Simulation summary

Task: estimate the PBE result for ordered SnS0.25Te0.75 (space group Pm).
Answer: calculated band gap 0.00 eV

Q: What does WC give for Zr3NbC4 (space group R-3m)?
A: The calculated band gap is 0.00 eV.

Q: What does PBEsol give for InCrO3 (space group R3c)?
A: The calculated band gap is 0.71 eV.

Q: What does r2SCAN give for Nb3CN2 (space group P-6m2)?
A: The calculated band gap is 0.00 eV.

Task: estimate the SCAN result for In2AlNAs2 (space group Imm2) (+3.6% shear strain between [001] and [010]).
Answer: calculated band gap 0.00 eV

Task: estimate the PBEsol result for Zr2Nb3C2N3 (space group R3m) (+2% biaxial strain in the (11-20) plane, other dimensions held).
Answer: calculated band gap 0.00 eV

Task: estimate the PBEsol+D3(BJ) result for a sheet of CuI (+3% uniaxial strain in its plane, at right angles to a shortest lattice vector).
Answer: calculated band gap 2.05 eV

In experiments on unstrained BaTiO3 (Pm-3m), the band gap is 3.41 eV (thermal gap from high-temperature equilibrium conductivity (above 600 C), conductivity minimum vs PO2).
Task: estimate the GW (G0W0@PBE) result for cubic perovskite BaTiO3 (+0.8% biaxial strain in the (001) plane).
Answer: calculated band gap 2.97 eV

Task: estimate the HSE06@PBE result for Li2TaAsO6 (space group R3) (+2.4% biaxial strain in the (0001) plane).
Answer: calculated band gap 4.23 eV

Q: What does LDA give for a sheet of GeBiSbTe4 (+2% uniaxial strain in its plane, at right angles to a shortest lattice vector)?
A: The calculated band gap is 0.20 eV.

Task: estimate the PBEsol+D3 result for Ga2Al2NP3 (space group P1).
Answer: calculated band gap 0.90 eV

Task: estimate the PBE result for TaNbRu5Co (space group Immm) (+3% uniaxial strain along [100]).
Answer: calculated band gap 0.00 eV